Simulation summary

B3LYP-D4/C-PCM gives the transition state in the aqueous cleavage of the Si-Si bond of SiH(GeH3)(SiH3)-SiH3 (a cluster model of SiGe) by water (3 further explicit waters, in pure water, direct path with no adduct; at this point: Si-O forms, Si-Si breaks and 4 H transfers) an internuclear distance of the scissile Si–Si bond to the leaving group of 3.596 angstrom, an unsigned wavenumber of the imaginary mode of 589 cm^-1, a d(Si–O) of the forming bond of 1.702 angstrom and a bond angle between the attacking and departing groups of 170 degrees.
ωB97M-V/SMD//B3LYP-D4 predicts that the second transition state in the aqueous cleavage of the Si-N bond of Si(OH)2-NH in the ring Si(OH)2NH(SiH2NH)2 (a cluster model of silicon nitride) by HF (3 further explicit waters, etchant at 1 mol/L, associative path; at this point: Si-N breaks) has a bond order (Wiberg) of the Si–N linkage to the departing fragment of 0.20, an IAO charge on the central Si atom of 1.89 e and an IAO charge q(N) of the leaving atom of -0.98 e.
r2SCAN+rVV10 predicts that one Ar atom in Si36O75H6 model of amorphous SiO2 with a 1:6 OH-to-Si ratio (saddle point at a single cell's diffusion bottleneck, in an Si12O12 ring, centered 2.28 Å from the closest atom of the guest-free glass, closest contact d(Ar–O) = 2.77 Å) (remark: the glass is a bond-switching model) has a net atomic charge on Ar (Bader) of -0.01 e, a maximum host-atom displacement of 0.94 angstrom and a glass strain energy of 0.31 eV.
r2SCAN+rVV10 gives one Pt atom on free-standing monolayer InSe with one Se vacancy in the upper face (where it lands from above, in a periodic sheet of 63 atoms) a HOMO energy referenced to vacuum at the atom-bearing face of -6.21 eV and a lowest unoccupied molecular orbital (LUMO) energy with respect to the vacuum on the atom's side of the sheet of -4.02 eV.
r²SCAN predicts that sulfur trapped by the nickel vacancy in orthorhombic NiSi in Pnma (4 Si and 1 Ni around the S atom, energy to form the vacancy counted, S2 gas as the S source, removed Ni placed in a pure Ni reservoir) (remark: not checked against measurements) has a heat of solution without zero-point correction of 2.97 eV and a zero-point-corrected energy of solution ΔE_sol of 3.00 eV.
rev-vdW-DF2 gives SiH2I(ads) → SiHI(ads) + H(ads) on Si-terminated TaSi2(10-12) a length of the breaking Si-H bond in the transition state of 2.20 angstrom, a ν_imag of the transition state (magnitude, slab frozen) of 328 cm^-1, a net QTAIM charge on the adsorbate in the transition state of -0.50 e and a ΔZPE‡ (forward) of -0.08 eV.
r2SCAN+rVV10 predicts that the reaction HfCl4 → HfCl3* + Cl* at a full inhibitor layer of acetylacetone (enol) (bound by Hacac → C5H7O2* + ½ H2; 2.7 per nm²) on Cu(111) (clean surface) (1.48 nm² periodic slab model) (remark: the inhibitors move aside, over an unknown barrier) has a Bader atomic charge of the Hf atom taking part in the reaction, at the transition state of 2.42 e and a Bader atomic charge of the Cl atom taking part in the reaction, at the transition state of -0.61 e.
r2SCAN-D4//ωB97X-D3(BJ) gives electron-attachment-induced PF3 loss from gas-phase RhH(PF3)3 giving RhH(PF3)2⁻ (remark: not checked against measurements) an E_th (thermochemical, 0 K) of -0.04 eV.
PBEsol on HSE06 geometries predicts that a nitrogen–nitrogen defect pair (N(i)–N(i)) in GaN (charge +1, spin 1/2, about C1 symmetry, nucleus: Ga with 4 N at 1.93 to 1.94 Å, 2.72 Å from the atom with the most spin) has a ⁶⁹Ga nuclear quadrupole coupling eQV_zz/h of 15.6 MHz and a spin density integrated over the atom's Voronoi cell of 0.008 electrons.
ωB97M-V//r2SCAN+rVV10 gives the reaction Zn* + 2 Cl* + 2 Hacac(g) → Zn vacancy + Zn(acac)2(g) + 2 HCl(g) at a top Zn atom (originally bonded to 4 Cl) on δ-ZnCl2(100) surface (in-plane supercell area: 1.82 nm2) (remark: r2SCAN+rVV10 missed its lab check on which materials etch) a total reaction energy per atom removed of 2.71 eV.
HISS gives near-interface O vacancy in Si4O5N2/Si(001) (0.3 Å into the amorphous Si4O5N2 from interface 1, total charge 0, reaction: Si-Si + H2 → Si-H + H-Si) (remark: one path at one site in one model; not checked against measurements) a forward reaction barrier of 1.50 eV, a reverse reaction barrier of 2.54 eV and a reaction energy of -1.05 eV.
r²SCAN predicts that Cl interstitial in amorphous In2O3 (charge -1, as a chloride ion, with Cl bonded to In at 2.58 Å, In at 2.60 Å, In at 2.96 Å) (remark: a learned potential made the glass) has an ω_max of the defect (harmonic, host fixed) of 284 cm^-1 and a Bader charge q_Bader of that Cl of -0.70 e.
rev-vdW-DF2 gives HCO on Mo(110) with preadsorbed ethylbenzene (1.7 molecules/nm²) (1.75 nm² cell, PhEt: ethylbenzene) (remark: the search may have missed a lower arrangement of the layer) a sum of net atomic Bader charges over the adsorbate of -1.24 e, a work function change upon adsorption, ΔΦ of 0.01 eV and an upper end of the adsorbate's harmonic vibrational spectrum of 2906 cm^-1.
PBEsol on rescaled r2SCAN geometries predicts that a suspended (11-20)-oriented film, 1.17 nm in thickness, of hexagonal TaN in P-6m2 (thickness 8 ML, temperature 300 K, current direction [0001]) (remark: not checked against measurements; functionals differ widely on its moments) has a ballistic conductance per unit width of 7.28 G₀/nm, a ballistic conductance per unit cross-sectional area of 0.482 ×10¹⁵ S/m², a ballistic G/A as a fraction of the bulk value of 15.1, a relative conductivity σ/σ_bulk (constant-τ approximation, same τ for both) of 14.7 and a majority-spin ballistic conductance fraction G_maj/(G_maj + G_min) of 56 %.
PBE0-D3(BJ)/SMD//B3LYP-D4 with no outer waters gives the aqueous conversion of [WO(C3H4O3)(OH)2(H2O)] (distorted octahedral, singlet, ligand bound by 1 alcohol O and 1 carboxyl O) to [WO2(C3H5O3)(OH)(H2O)] (octahedral, singlet, ligand bound by 1 alcohol OH and 1 carboxyl O, protonated at coordinated alcohol O) (balanced by liquid water; ligand, in any protonation state: L-lactate) (remark: not checked against measurements) a ΔG°(25 °C) of 14.5 kJ/mol.
LDA + Kubo-Greenwood on PBEsol geometries gives hydrogen atoms inserted at random interstitial positions in cubic CoSi2 in Fm-3m (concentration of 12.1 per 100 host sites, no thermal vibrations, isotropic average) (remark: not checked against measurements; not fully relaxed) a residual (zero-temperature) resistivity of 15.2 μΩ cm and a concentration-normalised residual resistivity of the defects of 1.3 μΩ cm per % of sites.
transition-state theory on r2SCAN+rVV10 gives HfCl4 adsorbed on a full inhibitor layer of benzenethiol (bound by PhSH → C6H5* + S* + ½ H2; 2.0 per nm²), less one molecule per cell, on bare W(110) (1.48 nm² cell, gas at 10 Pa) (remark: not checked against measurements; with estimated vibrations) a log10 of the equilibrium fractional coverage by the intact molecule at 250 °C, ignoring reactions of 0.0.
HSE predicts that a substitutional niobium impurity in cubic C in Fd-3m (lowest-energy configuration for each charge state) has an isotropic elastic dipole in charge state -1 with the Fermi level at the VBM (positive for lattice expansion) of 45.0 eV.
r2SCAN+rVV10 on rescaled r2SCAN geometries gives a fluorine interstitial defect in cubic Ni3Si in Pm-3m (lowest-energy site, F coordinated by 1 Si and 3 Ni, relative to gas-phase F2) (remark: not checked against measurements) a heat of solution without zero-point correction of 1.71 eV and a solution energy with zero-point vibrational energy (ZPVE) evaluated at the r2SCAN level of 1.75 eV.
r2SCAN + Landauer transport predicts that Mn on the Al site at the Σ3 (111)[1-10] symmetric tilt grain boundary of CsCl-type RuAl (GB solute coverage = 6.49 atoms nm⁻²) (remark: this method missed its lab check on pure metals' clean boundaries; the solute hardly binds there; the solute's site lies off the boundary plane; what a magnetic solute adds depends strongly on the functional; may not be converged) has a Δγ_GB (specific resistance change from the clean GB) of 0.36 fΩ m², a Sharvin-corrected specific resistance of 1.86 fΩ m², a mean electron reflection probability of 72.1 % and a Landauer–Büttiker conductance per unit area of 0.3871 ×10¹⁵ S/m².
r²SCAN predicts that Si on Cu's site in theta-CuAl2 in I4/mcm (remark: not checked against measurements) has a V_rel of 4.0 Å^3, a slope of the defect formation energy versus biaxial strain in the (001) plane (tensile positive) of -3 meV/% and a ∂E_form/∂ε for [100] uniaxial loading with free lateral relaxation, tensile strain positive of -1 meV/%.
ωB97M-V/SMD//B3LYP-D4 with 12 explicit outer waters plus a DLPNO-CCSD(T) correction found without them predicts that the equilibrium HSO3⁻(aq) ⇌ SO3²⁻(aq) + H⁺(aq) (ligand, in any protonation state: sulfite) (remark: the method's mean absolute error on like measurements is 1.0 log units) has a pK_a at 25 °C of 6.9.
HSE06-D3(BJ)//r2SCAN+rVV10 gives the reaction [C4H10O3P]H* + HfCl4 → [C4H10O3P]HfCl3* + HCl at a full inhibitor layer of butylphosphonic acid (bound by BuPO3H2 + OH* → PC4H10O3* + H2O; 4.5 per nm²), less one molecule per cell, on hydroxylated monoclinic ZrO2(-111) with 4.5 bridging OH nm⁻² (1.33 nm² periodic slab model) (remark: not checked against measurements; an unconfirmed saddle; the reference layer relaxed to a lower form) an E_TS − E(separated reactants) of -0.06 eV and a surface reaction barrier starting from the adsorbed state of 0.59 eV.
RPBE predicts that a regular Si-Si bond near the interface of SiO2 on Si(001) (model 3) (1.6 Å into the Si from interface 1, total charge 0, reaction: Si-Si + H2 → Si-H + H-Si) (remark: one path at one site in one model; the reactants have a lower arrangement; not checked against measurements) has a forward reaction barrier of 1.49 eV and a reaction energy of 0.07 eV.
GGA-PBEsol predicts that monolayer α-In2Se3 (in a form with sixfold metals and the middle anion moved along a lattice vector, on its own relaxed lattice) (remark: not checked against measurements) has a total energy minus that of the polar structure of -27.17 meV per 5-atom cell.
HSE predicts that a phosphorus-for-oxygen substitution in alpha-quartz SiO2 in P3_221 (Q = +1, S = 1, ~C1) (remark: the ground state is unsure) has a total oxygen spin population of 0.34 electrons, a total phosphorus spin population of 1.55 electrons and a total silicon spin population of 0.11 electrons.
optB88-vdW//rev-vdW-DF2 gives the reaction CCH2CH2CHCCH2CHC* + O* → CCH2CH2CCCH2CHC* + OH* on the Ir(211) surface (remark: not checked against measurements) a reaction energy E_rxn, non-interacting separate adsorbates of -0.31 eV.
LAK on r2SCAN geometries gives an O atom (bonded to 1 Ga and 3 Zn; 3.85 Å from the defect) at an O vacancy (charge 0; the missing O was bonded to 1 In, 1 Ga and 1 Zn; nearest metals In at 1.9 Å, Zn at 2.0 Å, Ga at 2.0 Å, Zn at 3.2 Å and Zn at 3.3 Å) in amorphous In-Ga-Zn oxide (In:Ga:Zn = 1:1:4) (remark: such values missed their lab check; a learned potential made the glass; it may ionize in a larger cell) a ¹⁷O C_Q of 1.27 MHz.
r2SCAN on r2SCAN+rVV10 geometries gives a surface O atom (bonded to H and Si, and to Hf of the adsorbate; donating an H bond to O; level with the adsorbate-free surface's top heavy atom; one of 3 alike) beside intact adsorbed HfF4 on OH-terminated 4H-SiC(0001) (one OH per surface Si atom) (areal coverage of 1.02 per square nanometer) (remark: an idealized termination) a net Bader charge of the oxygen atom in the ground state of -1.47 e and a q_Bader(O) with the core hole (hole charge included) of -1.06 e.
r2SCAN+rVV10 gives the reaction Cl* + PH2(tBu) → PH(tBu)* + HCl (PH2(tBu) = (tert-butyl)phosphine) on Si(100)-2×1:Cl, with a single Cl on every dimer atom (1.18 nm² periodic slab model) (remark: this method missed its lab check on barriers; a higher saddle may lie on the way; the saddle may be that of another motion) a surface reaction barrier starting from the adsorbed state of 1.08 eV and an E_TS − E(separated reactants) of 0.79 eV.
LDA + Kubo-Greenwood on PBEsol geometries gives a-Ta30Ti45N25 (rapidly cooled from the melt, vibrations excluded) (remark: the same calculation in r2SCAN missed its lab check on glasses; one sample is partly crystalline; a learned potential made the glass) a residual electrical resistivity ρ_res of 180 μΩ cm.
PW6B95-D3(BJ)//ωB97X-D3(BJ) gives the gas-phase reaction HfCp2Cl2 + Si(OH)(CH3)(OSiH3)2 → Hf(OSi(CH3)(OSiH3)2)Cp2Cl + HCl (second reactant: a molecular model of a silanol beside a methyl; surface modeled: a low-k organosilicate) (remark: not checked against measurements; the saddle lies below the separated products) a ΔH‡(298 K) relative to separated reactants on the singlet surface of -17.1 kJ/mol.